DFT results

Compound  Space group  Theory  Length of lattice vector a [angstrom]  expt.
ferrous aluminate (FeAl2O4)  Fd-3m, #227  B3LYP  8.192  a = 8.14 Å (spinel)